DFT results

Vac_Pd⁰ in Sr₂PdAg (space group P2₁/m) (32-atom cell, μi = μi(pure element)) was studied in DFT-HSE06 (remark: doubtful: it includes the strain energy of another functional's geometry), where its formation energy equals 1.52 eV.